PBEsol run on BaAgSi2P3 in P2_1/m finished: ε(0) = 17.9